When La4As2TeS (Imma, No. 74) is calculated with rMS-RPBEl, the density of electronic states g(E) within roughly 0.4 eV on either side of the Fermi level is 0.414 states/eV per atom. When MgAu2AgAl2 intermetallic (P-3m1, No. 164) is calculated with PET-MAD-S 1.6 (machine-learned potential), the ΔE_f is -0.37 eV per atom. When the (100) surface of Ag4ZnIn2 (C2/m) (5.8 Å film) is calculated with r²SCAN+D3(BJ)-ATM, the surface energy per unit area is 0.90 J/m². When the (1 1 0) facet of Pd5AgZn4 intermetallic (P4/mmm, No. 123) (8.2 Å thick film) is calculated with MACE-MPA-0 (machine-learned potential), the surface energy per unit area is 1.21 J/m². When the neutral point defect V_Ta (next to 4 Nb and 4 Ta) in Ta4Nb3 intermetallic (R-3m, No. 166) (supercell of 28 atoms) is calculated with DFT (r2SCAN), the density of electronic states g(E) within roughly 0.4 eV on either side of the Fermi level is 1.192 states/eV per atom. We ran DFT (PBEsol) on Hf3Zr2C5 (I4/mmm) and found that its calculated VBM–CBM gap is 0.00 eV. We ran DFT (r2SCAN) on CoPt2Ge4 (C2/m) and found that its shortest interatomic distance is 2.387 Å. We ran DFT (r2SCAN) on the (0 0 1) AuCuSeS3 surface (P2_1/m, No. 11) (7.6 Å thick film) and found that its electron affinity is 4.51 eV.